First-principles data

| compound | case | theory | remark | result |
|---|---|---|---|---|
| ZnEt2 adsorbed on GaN(0001), with OH on three in four of the top Ga atoms and H2O on the rest | coverage 0.95 per nm², intact | ωB97M-V//r2SCAN+rVV10 | not checked against measurements; the slab has an unscreened polarization field; the surface is metastable, as it has a lower form | adsorption energy E_ads (negative = exothermic) -0.59 eV |
| oxygen vacancy near the interface of (0001)-oriented GaN with Al2O3 | 3.6 Å into the amorphous Al2O3 from interface 1, the Ga face, (0001), of GaN against Al2O3, at a site bonded to 3 Al | DFT (r2SCAN) | one site in one model; a lower structure may be missing; the same calculation in HSE06 missed its lab check | thermodynamic charge-state transition energy (+2/0) from the valence band top of GaN 2.07 eV |